{"formula": "HfZrRuN3", "sg": "P-3m1", "xc": "DFT (PBEsol)", "remark": "doubtful: it includes the strain energy of another functional's geometry", "E_f [eV atom⁻¹]": -1.3}